compound; symmetry; functional; formation energy [eV/atom]
SrYPd4C4; F222; revPBE; 0.42